Computed values

Within DFT (PBEsol), Vac$_{Al}$ (q = 0) in AlLaGe (space group P-6m2) (pure-element reservoirs, 24-atom supercell) is found to have a formation energy of 0.76 eV.
A neutral Mg vacancy in MgRhNiIn (space group F-43m) (32-atom cell, from the pure elements) was studied in r2SCAN meta-GGA (remark: doubtful), where its formation energy equals 2.32 eV.